| Compound | Space group | Method | Remark | Result |
|---|---|---|---|---|
| Ni3Si8O19 | P1 | r²SCAN+U | the magnetic order is undecided | largest atomic moment 1.68 μB; magnetisation 0.16 T |
| Fe2OBr4 | C2/m | r²SCAN+U+rVV10 | - | largest atomic moment 3.47 μB; magnetisation 0.00 T; lead of parallel spins over the best other order -225.1 meV per magnetic atom |
| CsNiF4 | P4/mmm | r²SCAN+U | - | largest atomic moment 0.88 μB; magnetisation 0.00 T; lead of parallel spins over the best other order -8 meV per magnetic atom |
| MnFeO2 | P-4m2 | r²SCAN+U | - | largest atomic moment 4.02 μB; magnetisation 0.23 T; lead of parallel spins over the best other order -155 meV per magnetic atom |
| VRe2Mn | Fm-3m | r2SCAN | - | largest atomic moment 2.82 μB; magnetisation 0.47 T; size of the spin polarisation at Fermi level 44 %; lead of parallel spins over the best other order 35.2 meV per magnetic atom |
| CoFe3Sc2O9 | Cm | r²SCAN+U | - | largest atomic moment 3.80 μB; magnetisation 0.07 T; lead of parallel spins over the best other order -203 meV per magnetic atom |
| Sr2FeRuO6 | P-1 | r2SCAN | - | largest atomic moment 3.77 μB; magnetisation 0.00 T |
| LiZrFe4Co6 | P4/mmm | PBE | - | largest atomic moment 2.81 μB; magnetisation 1.50 T; size of the spin polarisation at Fermi level 52 %; lead of parallel spins over the best other order 110 meV per magnetic atom |